DFT results

Crystal  Symmetry  Method  Imaginary dielectric function ε_2 (interband only) at 3 eV  Imaginary dielectric function ε_2 (interband only) at 5 eV
Th₂CuC₂  I4/mmm, no. 139  r2SCAN  8.2  8.5